Task: estimate the TASK result for V_Si near the SiO2/Si0.75Ge0.25(110) interface (Si0.75Ge0.25 pseudomorphic to Si) (4.7 Å from interface 1 on the Si0.75Ge0.25 side, at a site with 1 Ge and 3 Si nearest neighbours) (remark: one site in one model; shallow levels aren't counted).
Answer: stable charge with the Fermi level at the VBM of Si0.75Ge0.25 0.00 e and stable charge with the Fermi level at the CBM of Si0.75Ge0.25 -2 e

Q: What does HSE give for Ge_i near the HfO2/SiO2/Si0.75Ge0.25(001) interface (Si0.75Ge0.25 strained to Si) (7.0 Å into the Si0.75Ge0.25 from interface 4, the lower (001) face of Si0.75Ge0.25 against SiO2, bonded to 2 Ge + 4 Si at charge +2, bonded to 3 Si at charge -2) (remark: one site in one model; shallow levels aren't counted)?
A: The stable charge with the Fermi level at the VBM of Si0.75Ge0.25 is 2 e and the stable charge with the Fermi level at the CBM of Si0.75Ge0.25 is -1 e.